Within r2SCAN+rVV10, HCl on clean Ag(111) (adsorbed as the whole molecule, 0.87 per square nanometre) is found to have a closest nonbonded contact between adsorbate Cl and surface Ag of 3.20 Å and a largest Cl-H bond length change, adsorbed minus free molecule of 0.018 Å.